DFT results

Mg3NiO4 (Cmmm), neutral Ni vacancy, 32-atom cell / HSE06 (remark: doubtful) / calculated largest energy gap near the Fermi level 1.145 eV
Mo<sub>2</sub>SSe<sub>3</sub> (Pmm2), V<sub>S</sub>[0], 48-atom simulation cell / HLE17 / calculated largest energy gap near the Fermi level 0.458 eV / calculated HOMO-LUMO gap 0.458 eV
Na<sub>2</sub>O<sub>6</sub>SiTe (R3) / r²SCAN0 / calculated largest energy gap near the Fermi level 6.579 eV / calculated HOMO-LUMO gap 6.579 eV
LiScI4 (C2/m) / HSE06+D3(BJ) / calculated largest energy gap near the Fermi level 2.544 eV / calculated HOMO-LUMO gap 2.544 eV
MoTe<sub>4</sub>W (P-6m2) / rev-vdW-DF2 / calculated largest energy gap near the Fermi level 0.743 eV / calculated HOMO-LUMO gap 0.743 eV
As<sub>6</sub>BaSr<sub>8</sub> (R-3), Ba<sub>Sr</sub>[0] (12-fold site), 30-atom simulation cell / PBEsol / calculated largest energy gap near the Fermi level 0.501 eV / calculated HOMO-LUMO gap 0.501 eV
Ba2OsInO6 (Fm-3m), Rb substituting for Ba, 1 in 6 / HSEsol (remark: not the ground state) / calculated largest energy gap near the Fermi level 1.459 eV / calculated HOMO-LUMO gap 0.000 eV / total magnetic moment per cell 8 μB / maximum local spin moment 1.561 μB
Al<sub>2</sub>Ga<sub>6</sub>NP<sub>7</sub> (R3m), Te<sub>P</sub> (site 3 of 7), on 1 of 21 sublattice sites / HSE06 (remark: doubtful: the k-mesh, or the interpolation on it, may be too coarse) / calculated largest energy gap near the Fermi level 0.665 eV